At the r²SCAN level, a (10-1) slab of Sr2FeWO6 (No. 14) shows a γ_surf of 1.07 J/m2.
According to r²SCAN, a (110) slab of Cu2Sb-type MnAlGe has a γ_surf of 1.27 J/m2.
According to r²SCAN, a (11-1) slab of Tl2SiO5 (No. 15) has a γ_surf of 0.74 J/m2.
According to r²SCAN, a (001) slab of B2O3 (No. 63) has a γ_surf of 0.06 J/m2. Measurements on B2O3 (phase not stated) find a mean surface energy of 0.096 J/m² (solid).
At the r²SCAN level, the (1-11) surface of Mg8MoSn7Sb15Te (P1) shows a γ_surf of 0.49 J/m2.
According to r²SCAN, a (10-12) slab of Co3Ru (No. 187) has a γ_surf of 2.40 J/m2.
At the r²SCAN level, a (010) slab of Co3NiPd2 (No. 6) shows a γ_surf of 1.84 J/m2.
According to r²SCAN, the (0001) surface of Ag15Cd4O20 (R3) has a γ_surf of 0.79 J/m2.